Calculated properties

Calculations on SiHCl₃* → SiHCl₂* + Cl* on TaSi₂(101̄2), Si-terminated, 7.9 CH₃ nm⁻² precoverage (surface cell area 1.53 nm²) with harmonic transition-state theory on rev-vdW-DF2 (remark: this method missed its lab check on clean surfaces' barriers; the surface itself rearranges; the layer rearranges into a higher form than its reference, and a lower one may exist; an adsorbed state may be short-lived; the layer has a lower arrangement that the search missed; the barrier may be too high, as the path starts above the reactants' lowest state; the barrier may be too low, as DFT didn't follow the whole path) yield a 300 °C reverse rate constant per site at unit coverages, log10(k/s⁻¹) of -4.3.
Calculations on an Al atom (bonded to 4 O at 1.71 to 1.81 Å; 2.5 Å from the defect's centre; 0.7 Å into the amorphous Al2O3 from the interface) at an O vacancy (charge +2; 1.9 Å into the amorphous Al2O3 from the interface) in a stack of amorphous Al₂O₃ on cubic bixbyite In₂O₃(001) with PBEsol ΔSCF on HSE06 geometries (remark: atoms' shifts narrowly missed their lab check; one small model of the interface; includes a wider rearrangement of the stack; the frozen core made Al's shifts 12% off in test molecules) yield an Al 2p core-electron binding energy shift (ΔCEBE), zeroed at the interior average of the amorphous Al₂O₃ film without the defect of -0.49 eV, an Al 2p binding energy shift due to initial-state effects, relative to the line averaged over the interior of the amorphous Al₂O₃ before the defect is introduced of -0.30 eV and a final-state term in ΔEB(Al 2p), taking the interior mean of the defect-free amorphous Al₂O₃ as zero of -0.19 eV.
With ωB97M-V//ωB97X-D3(BJ), we obtain for Si(CH₃)₄ + CH₃ → Si(CH₂)(CH₃)₃ + CH₄ (abstraction, gas phase) a κ_Eckart (highest TS, 100 °C) of 13, a κ_Eckart (highest TS, 200 °C) of 4.3, a κ_Eckart (highest TS, 300 °C) of 2.6 and a κ_Eckart (highest TS, 400 °C) of 2.
With ωB97M-V/SMD//B3LYP-D4 with no outer waters, we obtain for the aqueous [Au(C₂H₃O₂)₂(H₂O)₂]⁺ ion (square planar, singlet, ligand bound by 2 carboxyl O; ligand, in any protonation state: acetate) a HOMO level of -11.232 eV, an E_LUMO (possibly a diffuse state) of -2.085 eV, an implicit-solvent free energy of solvation of -293.9 kJ mol⁻¹ and a dipole moment about the center of mass of 4.64 D.